DFT results

Within ωB97M-V//ωB97X-D3(BJ), dissociative electron ionisation of isolated HfCl(NH₂)₂ (products: HfCl(NH₂), NH₂⁺, 2 e⁻) (remark: not checked against measurements; the spin-orbit correction may lower a closed shell slightly too much) is found to have a thermochemical threshold energy at 0 K of 15.47 eV. the gas-phase ion-pair formation e⁻ + SnH2(py) → SnH2⁻ + pyridine⁺ + e⁻ (py: pyridine) was studied in CCSD(T)//ωB97X-D3(BJ) (remark: not checked against measurements), where its thermochemical threshold energy at 0 K equals 8.97 eV. Within ωB97M-V//ωB97X-D3(BJ), the electron-attachment-induced fragmentation of vapor-phase AsOF into AsO⁻ and neutral F (remark: not checked against measurements) is found to have a thermochemical threshold energy at 0 K of 3.56 eV. electron-impact ion-pair formation from gas-phase NbOCl₂ giving NbOCl⁺ and Cl⁻ was studied in ωB97M-V//ωB97X-D3(BJ) (remark: not checked against measurements), where its thermochemical threshold energy at 0 K equals 9.12 eV. the gas-phase dissociative electron attachment e⁻ + Zr(NMe2)2(OH) → Zr(NMe2)(OH)⁻ + NMe2 was studied in B2GP-PLYP-D3(BJ)//ωB97X-D3(BJ) (remark: not checked against measurements; spin-contaminated), where its thermochemical threshold energy at 0 K equals 3.61 eV. dissociative electron attachment to gas-phase SnCl₂(NH₃) yielding Cl⁻ and SnCl(NH₃) was studied in CCSD(T)//ωB97X-D3(BJ) (remark: not checked against measurements), where its thermochemical threshold energy at 0 K equals 0.62 eV. the gas-phase EI fragmentation CClI₃ + e⁻ → [CI₃]⁺ + Cl + 2e⁻ was studied in PBE0-D3(BJ)//ωB97X-D3(BJ), where its thermochemical threshold energy at 0 K equals 10.20 eV. Within CCSD(T)//ωB97X-D3(BJ), dissociative electron attachment to gas-phase WH₂F₄ yielding H⁻ and WHF₄ (remark: not checked against measurements) is found to have a thermochemical threshold energy at 0 K of 1.36 eV. the gas-phase dissociative ionization e⁻ + Si(OEt) → Si + OEt⁺ (rearranged) + 2 e⁻ was studied in ωB97M-V//ωB97X-D3(BJ) (remark: not checked against measurements), where its thermochemical threshold energy at 0 K equals 10.81 eV. the gas-phase dissociative ionization e⁻ + ZnMePh → ZnMe⁺ + Ph + 2 e⁻ was studied in ωB97M-V//ωB97X-D3(BJ) (remark: not checked against measurements), where its thermochemical threshold energy at 0 K equals 10.82 eV. Within r2SCAN-D4//ωB97X-D3(BJ), the gas-phase electron-impact dissociative ionization WHCl₅ + e⁻ → H⁺ + WCl₅ + 2e⁻ (remark: not checked against measurements) is found to have a thermochemical threshold energy at 0 K of 15.05 eV. the gas-phase ion-pair formation e⁻ + Et2S2 → CH3CH2S⁺ (rearranged) + CH3CH2S⁻ + e⁻ (parent molecule: diethyl disulfide) was studied in B2GP-PLYP-D3(BJ)//ωB97X-D3(BJ) (remark: not checked against measurements), where its thermochemical threshold energy at 0 K equals 8.06 eV. the gas-phase dissociative ionization e⁻ + SiMeBr2 → SiBr2 + CH3⁺ + 2 e⁻ was studied in CCSD(T)//ωB97X-D3(BJ) (remark: not checked against measurements), where its thermochemical threshold energy at 0 K equals 11.83 eV. Within CCSD(T)//ωB97X-D3(BJ), the gas-phase dissociative electron attachment e⁻ + SnMe(vinyl) → SnMe + C2H3⁻ (remark: not checked against measurements) is found to have a thermochemical threshold energy at 0 K of 2.13 eV. the formation of the CO⁺/RhI(CO)₂⁻ ion pair in electron collisions with free RhI(CO)₃ molecules was studied in CCSD(T)//ωB97X-D3(BJ) (remark: not checked against measurements), where its thermochemical threshold energy at 0 K equals 12.99 eV. Within B2GP-PLYP-D3(BJ)//ωB97X-D3(BJ), electron-impact ion-pair formation from gas-phase CrF₃ giving CrF₂⁺ and F⁻ (remark: not checked against measurements) is found to have a thermochemical threshold energy at 0 K of 10.99 eV.